| crystal | symmetry | system | method | remark | result |
|---|---|---|---|---|---|
| MgGe2ZnO4 | #25 | - | r²SCAN+D3(BJ) | - | orientationally averaged effective hole mass (harmonic average) 0.450 m0 |
| Nb5Mn4Ru | #123 | - | PBEsol | - | reflectance R at λ = 589 nm 67.18 %; index of refraction at 193 nm 0.816; Im(ñ) at 193 nm 2.962 |
| MoMn2Al5 | #139 | -3% strain applied along the [100] axis | HSEsol | - | near-Fermi-level density of states (DOS, window half-width ≈ 0.2 eV) 0.312 states/eV per atom; spin polarization near the Fermi level -7.82 %; maximum atom-resolved spin moment 3.544 Bohr magnetons |
| K2SiAs2 | #72 | - | HSE06 | - | theoretical Eg^dir 2.110 eV |
| Pb2ZnS2Se | Cmc21 | - | HSE06 | - | theoretical Eg^dir 2.228 eV |
| Be2Ge2P3As | C2 | - | PBEsol | - | E_f -0.2 eV atom⁻¹ |
| Ti3Pd4 | #139 | - | r2SCAN | doubtful: the cell is unstable against strain in DFT | bulk modulus K 162 GPa |
| MgZn5Se2Te4 | P3m1 | - | r2SCAN | - | E_f -0.7 eV atom⁻¹ |
| Ba3SiBr2 | Immm | - | PET-MAD-S 1.6 (machine-learned potential) | - | cell volume per atom 39 A^3/atom |
| TiZnBi | #139 | - | r2SCAN | - | cell length a 4.212 Å; unit cell dimension c 13.82 Å; ρ 8.730 g/cc; mean distance to the closest neighbouring atom 2.837 Å |
| NbRe2S2Se4 | #156 | - | PBEsol | - | theoretical band gap Eg 0.0 eV |
| W2NbGe2 | #127 | in the unit cell of Hf2NbGe2 | HSE06 | - | near-Fermi-level density of states (DOS, window half-width ≈ 0.2 eV) 0.671 states/eV per atom |
| YMgAl4 | #216 | - | r2SCAN | - | lowest optical phonon frequency at Γ (imaginary shown as negative) 159.8 cm-1 |
| CsCl-type CoSi | Pm-3m | -3% biaxial strain in the (001) plane | r²SCAN+rVV10 | - | near-Fermi-level density of states (DOS, window half-width ≈ 0.2 eV) 0.429 states/eV per atom; Fermi velocity averaged over the Fermi surface 3.619 10⁵ m/s; spin polarization near the Fermi level -47.40 %; maximum atom-resolved spin moment 0.720 Bohr magnetons; average of the two in-plane principal stresses (tension taken as positive) -2.896 GPa |
| PbMgS2 | #156 | P = 8 GPa | HSE06@PBE | - | theoretical Eg^dir 1.603 eV |
| gray As | R-3m | at 1 GPa | HSE06+D3(BJ) | - | near-Fermi-level density of states (DOS, window half-width ≈ 0.2 eV) 0.037 states/eV per atom |